First-principles data

| Crystal | Symmetry | Functional | Average volume per atom [Å^3/atom] |
|---|---|---|---|
| Ga₆AsP₄Sb | P1 | PBEsol | 21.9 |
| ZrRh5Al4 | P4/mmm | r2SCAN+SOC | 14.1 |
| La4AuBr5 | C2/m | r2SCAN | 35.0 |
| Os₄Ga | I4/m | r2SCAN | 14.1 |
| Cu2GeS3 | Cm | PBEsol | 18.0 |
| Au₄In₂SnSb | Pmm2 | MS0 | 21.0 |
| Co₂PdSi₂ | P4/mbm | r2SCAN | 11.5 |
| Cs2RuF2I3Br | Fmm2 | PBEsol | 36.3 |
| HgZn₃Se₄ | P3m1 | HSE06 | 24.7 |
| Cd₄ZnSe₅ | I4̄ | PET-OMat-S (machine-learned potential) | 28.5 |
| Hf₂ZrTiPt₄S₁₆ | C2/m | r2SCAN+D3(BJ) | 20.1 |
| Ni₂PdCd₄ | I4/mmm | PET-OMat-S (machine-learned potential) | 16.8 |